DFT results

NiBaTe2O8 (space group R-3, no. 148) by DFT-LDA => volume 13.4 Å³/atom
PbSnCd2PAs3 (space group P1, no. 1), +3% biaxial strain in the (001) plane by r²SCAN => energy relative to the unstrained cell 9.759 meV/atom, mean in-plane stress, positive in tension 1.828 GPa
GaCo4 (space group I4/m, no. 87), no spin by HSE (remark: doubtful: it includes the strain energy of another functional's geometry) => energy relative to the ferromagnetic start 980.4 meV per Co atom
Co2Ta (space group Fd-3m, no. 227), -1.5% biaxial strain in the (001) plane by GGA-PBEsol => net magnetic moment 0.18 μB/atom
Hf2CS MAX phase, -1% biaxial strain in the (0001) plane by BEEF-vdW => density of states within about 0.2 eV of the Fermi level 0.177 states/eV per atom, energy relative to the unstrained cell 3.191 meV/atom, mean in-plane stress, positive in tension -3.425 GPa
HfOI2 (space group R3m) by r2SCAN+rVV10 => computed band gap 1.36 eV
ordered Sn2Se2.5S0.5 (space group C2/m, no. 12) by GGA-PBEsol => lattice constant a 17.15 Å, lattice constant b 3.858 Å, lattice constant c 8.242 Å, density 5.637 g/cm³, mean distance to the nearest neighbour 2.733 Å, β of the conventional cell 103.1 °
Ru2LaSrGe2 (space group P4mm, no. 99) by HSE => density of states within about 0.2 eV of the Fermi level 0.583 states/eV per atom, shear modulus (Hill average) 36.49 GPa, Young's modulus (Hill average) 88.28 GPa, elastic constant C11 168.7 GPa, elastic constant C12 55.52 GPa, elastic constant C13 29.21 GPa